Calculations on La5Ni2Al in I4/mcm with r²SCAN yield a mean Bader charge (La) of 0.90 e, a mean Bader charge (Ni) of -1.42 e and a mean Bader charge (Al) of -1.66 e.

With r²SCAN, we obtain for B2 nitinol in Pm-3m a mean Bader charge (Ti) of 1.33 e and a mean Bader charge (Ni) of -1.33 e.